Computed values

[r²SCAN] a-InGaZnO4 at a low density of 4.75 g/cm³, Ga atom (bonded to 4 O; 2.82 Å from the defect) at interstitial H (charge -1; as a hydroxyl; nearest metals Ga at 2.3 Å, Zn at 2.5 Å, Ga at 2.7 Å, Ga at 2.8 Å and Zn at 3.0 Å) (remark: not checked against measurements; a learned potential made the glass; it may ionize in a larger cell; metals trap two of the electrons, and in HSE06 such forms are almost never as stable as charge +1; includes a lasting rearrangement of the glass; without the cell's charged background, about 0.2 eV higher per unit of positive charge; with the core hole its sign may differ): initial-state contribution to the Ga 1s binding energy shift from the average over Ga atoms in the defect-free film = -0.21 eV, ΔEB(Ga 1s, initial state) with respect to the same site in the defect-free cell = -0.21 eV
[r²SCAN] amorphous 2:3:1 indium-gallium-zinc oxide, Ga atom (with a share of the trapped electrons; neighbours O at 1.83, 1.87 and 1.90 Å; nearest metal Ga at 2.59 Å; 1.48 Å from the defect) at an O vacancy (charge 0; the missing O was bonded to 1 In and 2 Ga; nearest metals Ga at 1.5 Å, Ga at 1.5 Å, In at 2.3 Å, Ga at 2.7 Å and Ga at 3.5 Å) (remark: not checked against measurements; a learned potential made the glass; with the core hole its sign may differ): initial-state contribution to the Ga 1s binding energy shift from the average over Ga atoms in the defect-free film = 0.08 eV, ΔEB(Ga 1s, initial state) with respect to the same site in the defect-free cell = 0.10 eV